Calculated properties

We ran PBE+U linear response, Monte Carlo on Na2MnIrO6 (R3) (transition: Néel) and found that its Néel temperature by linear response is 209 K.

When Li2ReO3 (C2/m) (transition: Néel) is calculated with PBE linear response, Monte Carlo, the Néel temperature by linear response is 271 K.

We ran r2SCAN linear response, Monte Carlo on orthorhombic RbAgPd<sub>2</sub>F<sub>6</sub> (Pmn2<sub>1</sub>) (transition: Néel) and found that its Néel temperature by linear response is 592 K.

We ran PBE linear response, Monte Carlo on Ba2TiReO6 (R-3m, #166) (transition: Néel) and found that its Néel temperature by linear response is 300 K.

When rhombohedral MgNiTc<sub>2</sub>O<sub>6</sub> (R3) (transition: Néel) is calculated with r2SCAN linear response, Monte Carlo, the Néel temperature by linear response is 421 K.

When trigonal PbOs<sub>2</sub>O<sub>6</sub> (P-31m) is calculated with r2SCAN linear response, Monte Carlo, the Néel temperature by linear response is 409 K.

We ran r2SCAN linear response, Monte Carlo on K2NiPdF6 (P4/mmm) and found that its Néel temperature by linear response is 539 K.

We ran r2SCAN linear response, Monte Carlo on α-SrMnO<sub>3</sub> (P6<sub>3</sub>/mmc) (transition: Néel) and found that its Néel temperature by linear response is 231 K. Measurements on it find a Néel temperature of 270 K (4H, lower transition, three-dimensional order).

We ran r2SCAN linear response, Monte Carlo on hexagonal Ni<sub>2</sub>MnSe<sub>3</sub> (P6<sub>3</sub>/mcm) and found that its Néel temperature by linear response is 601 K.

When tetragonal BaMnBeAs<sub>2</sub> (I-4m2) is calculated with r2SCAN linear response, Monte Carlo, the Néel temperature by linear response is 360 K.

We ran r2SCAN linear response, Monte Carlo on tetragonal Rb<sub>2</sub>MnCl<sub>5</sub> (P4/mmm) and found that its Néel temperature by linear response is 67 K.

When cubic CsFeO<sub>2</sub> is calculated with r2SCAN linear response, Monte Carlo, the Néel temperature by linear response is 1187 K.